| Crystal | Space group | Functional | Result |
|---|---|---|---|
| Fe-Co-Ga compound Fe5CoGa6 | No. 65 | r2SCAN | minimum anti-site pair energy 0.03 eV |
| K-Hg compound K2Hg7 | No. 164 | r²SCAN+rVV10 | formation enthalpy -0.24 eV atom⁻¹ |
| Mg3WO6 | P21/c | HSE06 | volume per atom 10.2 Å³/atom |
| La-Zn compound La2Zn17 | No. 166 | RPBE | RPBE adsorption energy of H -0.13 eV |